{"compound": "SiBrCl* → SiCl* + Br* on the Si/Ti-terminated C54-TiSi₂(131) surface (lattice parameters a < b < c)", "method": "RPBE//rev-vdW-DF2", "remark": "not checked against measurements", "reaction energy at infinite separation of the adsorbed species [eV]": -0.35}
{"compound": "Sc-doped layered hexagonal GaN (41.7% of cation sites, layers held flat)", "system": "clamped to the wurtzite phase's (0001) plane at +1% biaxial strain, one quasi-random Ga28Sc20N48 cell", "method": "HSE06 on r²SCAN+rVV10 geometries", "remark": "this method missed its lab check", "theoretical band gap (counting any defect levels) [eV]": 2.94}
{"compound": "the aqueous cleavage of the Si-Si bond of SiF3-SiH3 (a cluster model of silicon) by water", "system": "3 further explicit waters, in pure water, associative path", "method": "DLPNO-CCSD(T)/CBS//B3LYP-D4 plus ωB97M-V/SMD solvation", "remark": "this method missed its lab check", "complexation free energy at 25 °C (reactant complex minus separated reactants) [kJ/mol]": 25.5, "ΔG‡(TS1) vs. separated reactants (Si–O formation + H transfer, 25 °C) [kJ/mol]": 55.8, "G_rel of the intermediate (adduct, 25 °C, separated reactants as reference) [kJ/mol]": 32.0, "ΔG(TS2) vs. separated reactants (Si–Si cleavage, 3 H transfers, 25 °C) [kJ/mol]": 115.0, "relative free energy of the product complex (PC) at 25 °C, with the sum of the isolated reactants set to zero [kJ/mol]": -77.5}
{"compound": "W", "space_group": "Im-3m", "system": "Cl migration by the interstitial mechanism, under 1 bar each of HCl and H2, as if the solution stayed dilute and no compound formed", "method": "r²SCAN + harmonic transition-state theory", "remark": "not checked against measurements", "log₁₀ of the permeability Φ (atoms m⁻¹ s⁻¹) at 100 °C": -112.4, "log₁₀ of the permeability Φ (atoms m⁻¹ s⁻¹) at 400 °C": -54.8, "log₁₀ of the permeability Φ (atoms m⁻¹ s⁻¹) at 800 °C": -28.1}
{"compound": "bare RuAl (110) substrate", "system": "surface Ru atom (bonded to 6 Al and 4 Ru, and to 2 C of the adsorbate; 0.2 Å above the adsorbate-free surface's top heavy atom) beside reacted tricarbonyl(2,3-dimethylbutadiene)ruthenium (split into C8H10O2Ru (on Al and Ru) and CO (on Ru)), coverage 1.00 per nm²", "method": "r²SCAN ΔSCF on r²SCAN+rVV10 geometries", "remark": "its lab check passed, but had no case like this; its calibration, in a metal, may not carry over; other products may be lower", "Ru 3d5/2 XPS peak position on a Fermi-referenced binding-energy scale calibrated with one measured line [eV]": 279.38}
{"compound": "wurtzite GaN with In on 16.7% of the cation sites", "system": "(0001) film at -2% biaxial strain, one quasi-random Ga40In8N48 cell", "method": "r²SCAN+rVV10", "remark": "not checked against measurements", "lattice constant a [Å]": 3.172, "c [Å]": 5.319}
{"compound": "the gas-phase dissociative ionization e⁻ + NH2OH → HONH + H⁺ + 2 e⁻", "system": "parent molecule: hydroxylamine", "method": "ωB97M-V//ωB97X-D3(BJ)", "thermochemical threshold at 0 K [eV]": 17.01}
{"compound": "H-covered GaN(0001)", "system": "reaction InCH3(g) → InCH3* (adsorption of a growth species), H on three top atoms in four, 1.05 nm² cell", "method": "RPBE//r²SCAN+rVV10", "remark": "not checked against measurements", "adsorption energy E_ads (negative if bound) [eV]": -1.37}
{"compound": "tantalum incorporated at one Si lattice site 1.5 Å beneath the IrSi(011) surface (Si-terminated)", "system": "axes b < a < c", "method": "r²SCAN+rVV10 on rescaled rev-vdW-DF2 geometries", "remark": "the same calculation in rev-vdW-DF2 missed its lab check on pure metals; a whole plane shifted sideways, so it may depend on the slab's size; reference state: a whole plane shifted sideways, so it may depend on the slab's size", "impurity segregation energy, E(this site) − E(same site type 4.5 Å deep) [eV]": 0.11}
{"compound": "gaseous InMe2(PH3)", "system": "name: dimethyl(phosphine)indium", "method": "CCSD(T)//ωB97X-D3(BJ)", "remark": "not checked against measurements", "ionisation energy (vertical) [eV]": 6.13, "AIE [eV]": 5.27, "vertical electron affinity [eV]": 0.62, "adiabatic electron affinity (anion is a weakly bound complex of fragments) [eV]": 1.21, "anion vertical detachment energy (anion consists of loosely bound fragments) [eV]": 1.63}
{"compound": "amorphous InGaZnO₄ (a-InGaZnO₄)", "system": "Zn atom (neighbours O at 1.94, 2.02, 2.08 and 2.24 Å; H at 1.78 Å; nearest metal Zn at 2.93 Å; 1.78 Å from the defect) at interstitial H (charge -1; as H on metal; nearest metals Zn at 1.8 Å, Ga at 1.8 Å, In at 2.1 Å, In at 2.7 Å and Zn at 3.1 Å)", "method": "r2SCAN meta-GGA", "remark": "such values missed their lab check; a learned potential made the glass; usually not the lowest form at this charge; the sign means little, as η is near 1", "QCC C_Q for Zn-67 [MHz]": 27.0, "quadrupole asymmetry parameter η": 0.88}
{"compound": "the reaction Cu(P(CH3)3)(acac)* + O* → Cu(CH3C(O)CHC(CH2)O)(P(CH3)3)* + OH* on Cu(111)", "system": "acac: acetylacetonate", "method": "harmonic transition-state theory on RPBE//rev-vdW-DF2", "log10 k_fwd (s⁻¹ per site, unit coverages) at 200 °C": 6.5, "log10 k_fwd (s⁻¹ per site, unit coverages) at 300 °C": 7.4, "log10 k_fwd (s⁻¹ per site, unit coverages) at 400 °C": 8.1, "lg(k_rev/s⁻¹) at 300 °C, site-normalised, unit coverages": 8.7}